Relaxed structures from a DFT study of CCCC(CF)O adsorbed on Al/Cu-terminated η2-CuAl(001) (axes b < c < a)

They can include metastable forms and reference structures, such as a clean host or a free molecule. Learned potentials proposed many of the starting structures, and made any amorphous part.

A slab (Al60C5Cu55FO), relaxed in rev-vdW-DF2 with the first 80 atoms held:
122
Lattice="11.861 0 0 -5.7262 10.3872 0 0 0 27.5" pbc="T T F"
Al 3.222 1.439 6
Cu 5.719 1.651 6.026
Al -0.295 3.516 6
Cu 2.202 3.728 6.026
Al 8.048 5.594 6
Cu -1.315 5.806 6.026
Al 4.531 7.671 6
Cu 7.028 7.883 6.026
Al 1.013 9.749 6
Cu 3.511 9.961 6.026
Al 8.217 1.863 6.053
Al 4.699 3.94 6.053
Al 1.182 6.018 6.053
Al -2.335 8.095 6.053
Al 6.008 10.173 6.053
Cu 1.074 1.818 7.314
Cu 9.417 3.895 7.314
Cu 5.9 5.973 7.314
Cu 2.382 8.05 7.314
Cu -1.135 10.128 7.314
Cu 10.333 1.429 7.399
Cu 6.815 3.507 7.399
Cu 3.298 5.584 7.399
Cu -0.219 7.662 7.399
Cu -3.737 9.739 7.399
Al 5.745 1.694 8.638
Al 2.228 3.772 8.638
Al -1.29 5.849 8.638
Al 7.054 7.926 8.638
Al 3.536 10.004 8.638
Al 2.954 0.985 8.86
Al -0.563 3.063 8.86
Al 7.78 5.14 8.86
Al 4.263 7.217 8.86
Al 0.745 9.295 8.86
Al 0.163 0.276 9.083
Al 8.507 2.353 9.083
Al 4.989 4.431 9.083
Al 1.472 6.508 9.083
Al -2.046 8.586 9.083
Cu 7.436 0.541 10.321
Cu 3.919 2.618 10.321
Cu 0.401 4.696 10.321
Cu -3.116 6.773 10.321
Cu 5.227 8.851 10.321
Cu 4.834 0.152 10.406
Cu 1.317 2.229 10.406
Cu -2.201 4.307 10.406
Cu 6.143 6.384 10.406
Cu 2.625 8.462 10.406
Al 9.552 0.107 11.668
Cu 0.189 0.319 11.694
Al 2.686 0.531 11.72
Al 6.035 2.185 11.668
Cu 8.532 2.397 11.694
Al -0.832 2.608 11.72
Al 2.517 4.262 11.668
Cu 5.015 4.474 11.694
Al 7.512 4.686 11.72
Al -1 6.34 11.668
Cu 1.497 6.551 11.694
Al 3.995 6.763 11.72
Al -4.518 8.417 11.668
Cu -2.02 8.629 11.694
Al 0.477 8.841 11.72
Cu 7.404 0.486 12.982
Cu 3.886 2.564 12.982
Cu 0.369 4.641 12.982
Cu -3.148 6.718 12.982
Cu 5.195 8.796 12.982
Cu 4.802 0.097 13.067
Cu 1.284 2.175 13.067
Cu -2.233 4.252 13.067
Cu 6.111 6.33 13.067
Cu 2.593 8.407 13.067
Al 0.214 0.362 14.305
Al 8.557 2.44 14.305
Al 5.04 4.517 14.305
Al 1.523 6.595 14.305
Al -1.995 8.672 14.305
Al 2.274 3.828 14.52
Al -1.248 5.919 14.537
Al 7.122 8.009 14.5
Al 5.745 1.761 14.551
Al 2.943 1.027 14.75
Al -0.534 3.114 14.683
Al 7.802 5.185 14.738
Al 0.74 9.336 14.747
Al 3.486 9.946 14.709
Al 4.333 7.22 14.763
Cu 10.258 1.335 15.905
Cu 7.641 0.967 15.988
Cu 3.237 5.409 16.043
Cu 6.769 3.342 16.06
Cu 0.674 5.114 16.143
Cu -0.272 7.511 16.092
Cu 5.417 9.232 16.068
Cu -3.875 9.598 16.122
Cu 4.173 3.003 16.195
Cu -2.848 7.207 16.177
Cu -0.486 3.179 17.126
Al 5.409 5.063 17.146
Al 1.94 7.184 17.146
Al -1.561 9.328 17.102
Cu 7.87 5.272 17.231
Cu 0.978 9.454 17.227
Cu 3.005 1.089 17.261
Al 1.944 3.281 17.256
Al -1.537 5.382 17.265
Cu 4.36 7.298 17.305
Al 6.795 7.529 17.259
Al 0.405 0.782 17.494
Al 5.534 1.366 17.542
Al 8.853 2.946 17.498
Al 3.705 9.266 18.475
C 10.94 0.349 18.921
C 9.867 1.004 19.141
O 6.306 1.602 19.148
C 8.689 1.705 19.086
C 1.875 9.903 19.066
C 7.49 0.98 19.188
F 1.043 9.18 19.947

A slab (Al60C5Cu55FO), relaxed in rev-vdW-DF2 with the first 80 atoms held:
122
Lattice="11.861 0 0 -5.7262 10.3872 0 0 0 27.5" pbc="T T F"
Al 3.222 1.439 6
Cu 5.719 1.651 6.026
Al -0.295 3.516 6
Cu 2.202 3.728 6.026
Al 8.048 5.594 6
Cu -1.315 5.806 6.026
Al 4.531 7.671 6
Cu 7.028 7.883 6.026
Al 1.013 9.749 6
Cu 3.511 9.961 6.026
Al 8.217 1.863 6.053
Al 4.699 3.94 6.053
Al 1.182 6.018 6.053
Al -2.335 8.095 6.053
Al 6.008 10.173 6.053
Cu 1.074 1.818 7.314
Cu 9.417 3.895 7.314
Cu 5.9 5.973 7.314
Cu 2.382 8.05 7.314
Cu -1.135 10.128 7.314
Cu 10.333 1.429 7.399
Cu 6.815 3.507 7.399
Cu 3.298 5.584 7.399
Cu -0.219 7.662 7.399
Cu -3.737 9.739 7.399
Al 5.745 1.694 8.638
Al 2.228 3.772 8.638
Al -1.29 5.849 8.638
Al 7.054 7.926 8.638
Al 3.536 10.004 8.638
Al 2.954 0.985 8.86
Al -0.563 3.063 8.86
Al 7.78 5.14 8.86
Al 4.263 7.217 8.86
Al 0.745 9.295 8.86
Al 0.163 0.276 9.083
Al 8.507 2.353 9.083
Al 4.989 4.431 9.083
Al 1.472 6.508 9.083
Al -2.046 8.586 9.083
Cu 7.436 0.541 10.321
Cu 3.919 2.618 10.321
Cu 0.401 4.696 10.321
Cu -3.116 6.773 10.321
Cu 5.227 8.851 10.321
Cu 4.834 0.152 10.406
Cu 1.317 2.229 10.406
Cu -2.201 4.307 10.406
Cu 6.143 6.384 10.406
Cu 2.625 8.462 10.406
Al 9.552 0.107 11.668
Cu 0.189 0.319 11.694
Al 2.686 0.531 11.72
Al 6.035 2.185 11.668
Cu 8.532 2.397 11.694
Al -0.832 2.608 11.72
Al 2.517 4.262 11.668
Cu 5.015 4.474 11.694
Al 7.512 4.686 11.72
Al -1 6.34 11.668
Cu 1.497 6.551 11.694
Al 3.995 6.763 11.72
Al -4.518 8.417 11.668
Cu -2.02 8.629 11.694
Al 0.477 8.841 11.72
Cu 7.404 0.486 12.982
Cu 3.886 2.564 12.982
Cu 0.369 4.641 12.982
Cu -3.148 6.718 12.982
Cu 5.195 8.796 12.982
Cu 4.802 0.097 13.067
Cu 1.284 2.175 13.067
Cu -2.233 4.252 13.067
Cu 6.111 6.33 13.067
Cu 2.593 8.407 13.067
Al 0.214 0.362 14.305
Al 8.557 2.44 14.305
Al 5.04 4.517 14.305
Al 1.523 6.595 14.305
Al -1.995 8.672 14.305
Al 5.801 1.774 14.498
Al 7.113 7.998 14.499
Al 3.573 10.077 14.518
Al 2.245 3.798 14.563
Al -1.275 5.881 14.587
Al 3 0.989 14.718
Al 7.757 5.191 14.726
Al 0.767 9.338 14.745
Al -0.555 3.111 14.787
Al 4.303 7.272 14.773
Cu 0.664 5.08 16.043
Cu 3.219 5.446 15.965
Cu 7.682 0.975 16.137
Cu 10.242 1.277 16.088
Cu 4.158 3.012 16.078
Cu 6.68 3.379 16.074
Cu -0.258 7.486 16.074
Cu -3.829 9.573 16.058
Cu -2.867 7.19 16.184
Cu 5.467 9.258 16.171
Al 0.599 0.99 17.136
Al 8.896 3.081 17.097
Al -1.612 9.227 17.125
Cu 3.081 1.048 17.203
Cu 7.816 5.266 17.227
Al 6.757 7.451 17.249
Cu 0.843 9.43 17.246
Al 5.518 1.31 17.279
Cu -0.473 3.212 17.306
Cu 4.293 7.323 17.29
Al 3.273 9.588 17.266
Al 2.149 3.276 17.496
Al 5.314 4.996 17.487
Al -1.621 5.536 17.498
Al 1.766 7.139 17.581
C -0.294 4.848 18.713
C 3.122 6.695 18.954
C 2.243 4.392 19.14
O 4.582 4.724 19.117
C 0.926 4.763 19.073
C 3.348 5.232 19.173
F 3.535 7.492 20.02

A slab (Al60C5Cu55FO), relaxed in rev-vdW-DF2 with the first 80 atoms held:
122
Lattice="11.861 0 0 -5.7262 10.3872 0 0 0 27.5" pbc="T T F"
Al 3.222 1.439 6
Cu 5.719 1.651 6.026
Al -0.295 3.516 6
Cu 2.202 3.728 6.026
Al 8.048 5.594 6
Cu -1.315 5.806 6.026
Al 4.531 7.671 6
Cu 7.028 7.883 6.026
Al 1.013 9.749 6
Cu 3.511 9.961 6.026
Al 8.217 1.863 6.053
Al 4.699 3.94 6.053
Al 1.182 6.018 6.053
Al -2.335 8.095 6.053
Al 6.008 10.173 6.053
Cu 1.074 1.818 7.314
Cu 9.417 3.895 7.314
Cu 5.9 5.973 7.314
Cu 2.382 8.05 7.314
Cu -1.135 10.128 7.314
Cu 10.333 1.429 7.399
Cu 6.815 3.507 7.399
Cu 3.298 5.584 7.399
Cu -0.219 7.662 7.399
Cu -3.737 9.739 7.399
Al 5.745 1.694 8.638
Al 2.228 3.772 8.638
Al -1.29 5.849 8.638
Al 7.054 7.926 8.638
Al 3.536 10.004 8.638
Al 2.954 0.985 8.86
Al -0.563 3.063 8.86
Al 7.78 5.14 8.86
Al 4.263 7.217 8.86
Al 0.745 9.295 8.86
Al 0.163 0.276 9.083
Al 8.507 2.353 9.083
Al 4.989 4.431 9.083
Al 1.472 6.508 9.083
Al -2.046 8.586 9.083
Cu 7.436 0.541 10.321
Cu 3.919 2.618 10.321
Cu 0.401 4.696 10.321
Cu -3.116 6.773 10.321
Cu 5.227 8.851 10.321
Cu 4.834 0.152 10.406
Cu 1.317 2.229 10.406
Cu -2.201 4.307 10.406
Cu 6.143 6.384 10.406
Cu 2.625 8.462 10.406
Al 9.552 0.107 11.668
Cu 0.189 0.319 11.694
Al 2.686 0.531 11.72
Al 6.035 2.185 11.668
Cu 8.532 2.397 11.694
Al -0.832 2.608 11.72
Al 2.517 4.262 11.668
Cu 5.015 4.474 11.694
Al 7.512 4.686 11.72
Al -1 6.34 11.668
Cu 1.497 6.551 11.694
Al 3.995 6.763 11.72
Al -4.518 8.417 11.668
Cu -2.02 8.629 11.694
Al 0.477 8.841 11.72
Cu 7.404 0.486 12.982
Cu 3.886 2.564 12.982
Cu 0.369 4.641 12.982
Cu -3.148 6.718 12.982
Cu 5.195 8.796 12.982
Cu 4.802 0.097 13.067
Cu 1.284 2.175 13.067
Cu -2.233 4.252 13.067
Cu 6.111 6.33 13.067
Cu 2.593 8.407 13.067
Al 0.214 0.362 14.305
Al 8.557 2.44 14.305
Al 5.04 4.517 14.305
Al 1.523 6.595 14.305
Al -1.995 8.672 14.305
Al 5.771 1.766 14.514
Al 7.087 8.014 14.511
Al 3.582 10.05 14.52
Al 2.278 3.814 14.564
Al -1.28 5.877 14.573
Al 3.001 1.01 14.736
Al -0.555 3.093 14.722
Al 4.292 7.251 14.738
Al 0.774 9.346 14.719
Al 7.809 5.221 14.823
Cu 10.239 1.262 16.042
Cu 6.726 3.378 16.028
Cu -0.263 7.542 15.992
Cu 7.65 0.904 16.117
Cu 0.636 5.095 16.07
Cu 3.187 5.462 16.07
Cu -3.84 9.608 16.074
Cu 4.159 3.066 16.187
Cu -2.855 7.198 16.154
Cu 5.482 9.278 16.195
Al 0.574 1.079 17.121
Al -1.639 9.294 17.099
Cu 3.013 1.163 17.23
Cu -0.591 3.265 17.176
Al 5.426 5.104 17.163
Cu 4.357 7.324 17.24
Cu 0.814 9.412 17.228
Al 5.497 1.306 17.293
Al 8.722 2.763 17.258
Al 6.844 7.502 17.303
Al 3.262 9.52 17.265
Cu 7.979 5.254 17.407
Al 1.817 7.071 17.515
Al 2.07 3.49 17.574
Al -1.325 5.844 17.554
C 9.548 4.181 18.312
C 0.921 6.149 19.025
F -0.583 6.662 19.112
C -1.334 4.107 19.265
O 2.091 4.166 19.253
C 0.95 4.846 19.488
C -0.233 4.162 19.894

A slab (Al60C5Cu55FO), relaxed in rev-vdW-DF2 with the first 80 atoms held:
122
Lattice="11.861 0 0 -5.7262 10.3872 0 0 0 27.5" pbc="T T F"
Al 3.222 1.439 6
Cu 5.719 1.651 6.026
Al -0.295 3.516 6
Cu 2.202 3.728 6.026
Al 8.048 5.594 6
Cu -1.315 5.806 6.026
Al 4.531 7.671 6
Cu 7.028 7.883 6.026
Al 1.013 9.749 6
Cu 3.511 9.961 6.026
Al 8.217 1.863 6.053
Al 4.699 3.94 6.053
Al 1.182 6.018 6.053
Al -2.335 8.095 6.053
Al 6.008 10.173 6.053
Cu 1.074 1.818 7.314
Cu 9.417 3.895 7.314
Cu 5.9 5.973 7.314
Cu 2.382 8.05 7.314
Cu -1.135 10.128 7.314
Cu 10.333 1.429 7.399
Cu 6.815 3.507 7.399
Cu 3.298 5.584 7.399
Cu -0.219 7.662 7.399
Cu -3.737 9.739 7.399
Al 5.745 1.694 8.638
Al 2.228 3.772 8.638
Al -1.29 5.849 8.638
Al 7.054 7.926 8.638
Al 3.536 10.004 8.638
Al 2.954 0.985 8.86
Al -0.563 3.063 8.86
Al 7.78 5.14 8.86
Al 4.263 7.217 8.86
Al 0.745 9.295 8.86
Al 0.163 0.276 9.083
Al 8.507 2.353 9.083
Al 4.989 4.431 9.083
Al 1.472 6.508 9.083
Al -2.046 8.586 9.083
Cu 7.436 0.541 10.321
Cu 3.919 2.618 10.321
Cu 0.401 4.696 10.321
Cu -3.116 6.773 10.321
Cu 5.227 8.851 10.321
Cu 4.834 0.152 10.406
Cu 1.317 2.229 10.406
Cu -2.201 4.307 10.406
Cu 6.143 6.384 10.406
Cu 2.625 8.462 10.406
Al 9.552 0.107 11.668
Cu 0.189 0.319 11.694
Al 2.686 0.531 11.72
Al 6.035 2.185 11.668
Cu 8.532 2.397 11.694
Al -0.832 2.608 11.72
Al 2.517 4.262 11.668
Cu 5.015 4.474 11.694
Al 7.512 4.686 11.72
Al -1 6.34 11.668
Cu 1.497 6.551 11.694
Al 3.995 6.763 11.72
Al -4.518 8.417 11.668
Cu -2.02 8.629 11.694
Al 0.477 8.841 11.72
Cu 7.404 0.486 12.982
Cu 3.886 2.564 12.982
Cu 0.369 4.641 12.982
Cu -3.148 6.718 12.982
Cu 5.195 8.796 12.982
Cu 4.802 0.097 13.067
Cu 1.284 2.175 13.067
Cu -2.233 4.252 13.067
Cu 6.111 6.33 13.067
Cu 2.593 8.407 13.067
Al 0.214 0.362 14.305
Al 8.557 2.44 14.305
Al 5.04 4.517 14.305
Al 1.523 6.595 14.305
Al -1.995 8.672 14.305
Al 5.813 1.77 14.497
Al 2.274 3.858 14.499
Al -1.236 5.922 14.501
Al 7.063 7.963 14.573
Al 3.557 10.036 14.584
Al -0.533 3.1 14.72
Al 7.825 5.149 14.724
Al 0.731 9.355 14.73
Al 3 1.065 14.841
Al 4.28 7.266 14.78
Cu -3.803 9.608 15.997
Cu 10.273 1.274 16.053
Cu 6.738 3.34 16.064
Cu 0.655 5.143 16.129
Cu 3.229 5.428 16.076
Cu -2.874 7.18 16.076
Cu -0.327 7.529 16.052
Cu 5.5 9.261 16.111
Cu 7.715 0.954 16.201
Cu 4.18 3.018 16.195
Al 8.948 3.019 17.128
Al 5.446 5.132 17.142
Al 1.881 7.228 17.094
Al 5.488 1.201 17.24
Cu -0.469 3.233 17.194
Al 1.979 3.386 17.236
Cu 7.912 5.226 17.213
Cu 0.833 9.408 17.233
Al 0.533 0.961 17.298
Al -1.513 5.488 17.283
Cu 4.367 7.323 17.298
Cu 3.031 1.131 17.456
Al 6.983 7.456 17.524
Al -1.659 9.116 17.465
Al 3.254 9.678 17.539
C 4.599 8.845 18.651
C 2.182 0.305 19.008
O -2.383 8.71 19.062
C 5.814 8.795 19.108
F 0.652 0.8 19.162
C -3.581 9.309 19.234
C 7.108 8.507 19.255
